Crystal; Symmetry; Case; Functional; Remark; Result
TiCo; Pm-3m; -; rSCAN; not the ground state; "density of states within about 0.2 eV of the Fermi energy 0.622 states/eV per atom; avg. Fermi velocity v_F 4.298 10⁵ m/s; spin polarisation near the Fermi level 64.62 %; largest single-site spin moment (m_max) 1.236 μ_B"
HfVTiN3; P3m1; fixed HfZrTiN3 cell; DFT (PBEsol); -; density of states within about 0.2 eV of the Fermi energy 0.557 states/eV per atom
ordered PdGe0.5Si0.5; Pmc2_1; uniaxial strain ∥ [001]: +2%; DFT (PBEsol); -; "density of states within about 0.2 eV of the Fermi energy 0.253 states/eV per atom; E_strain 2.127 meV/atom; uniaxial stress σ (positive in tension) 1.742 GPa"
WTiO4; I-4m2; pressurized to 5 GPa; rSCAN; -; density of states within about 0.2 eV of the Fermi energy 0.268 states/eV per atom
YNbSe2Te2; P-6m2; -; DFT-LDA; -; density of states within about 0.2 eV of the Fermi energy 0.961 states/eV per atom
CaB2CrO6; R-3; -; DFT (PBE); -; "density of states within about 0.2 eV of the Fermi energy 0.457 states/eV per atom; spin polarisation near the Fermi level 100 %; largest single-site spin moment (m_max) 2.071 μ_B"
Pb3Si; P3m1; -; DFT (PBEsol); -; "density of states within about 0.2 eV of the Fermi energy 0.375 states/eV per atom; G_VRH 8.08 GPa; Young's modulus (Voigt–Reuss–Hill average) 22.43 GPa; second-order elastic constant C11 44.70 GPa; second-order elastic constant C12 25.47 GPa; second-order elastic constant C13 28.30 GPa"
Re2Al; I4/mmm; -; DFT (PBE); -; "density of states within about 0.2 eV of the Fermi energy 0.450 states/eV per atom; avg. Fermi velocity v_F 4.885 10⁵ m/s"
ZrN; P63/mmc; -3% uniaxial strain along [1-100]; PW91; -; "density of states within about 0.2 eV of the Fermi energy 0.288 states/eV per atom; E_strain 14.89 meV/atom; uniaxial stress σ (positive in tension) -12.93 GPa"
ordered Zr0.5Ti0.5Si; Pmn2_1; biaxially strained by -2.4% in the (001) plane, cell otherwise fixed; DFT (PBE); -; "density of states within about 0.2 eV of the Fermi energy 0.301 states/eV per atom; E_strain 22.34 meV/atom; mean in-plane stress σ_∥ (positive = tensile) -9.422 GPa"
WMn; Cmmm; -; r2SCAN meta-GGA; -; "density of states within about 0.2 eV of the Fermi energy 0.750 states/eV per atom; avg. Fermi velocity v_F 4.910 10⁵ m/s; spin polarisation near the Fermi level 15.38 %; largest single-site spin moment (m_max) 2.104 μ_B"
B2 LiMg; Pm-3m; -; WC; -; "density of states within about 0.2 eV of the Fermi energy 0.415 states/eV per atom; avg. Fermi velocity v_F 9.219 10⁵ m/s"